## Ga31 In1 O48 (P1)
r²SCANh results
ΔEf: -2.02 eV atom⁻¹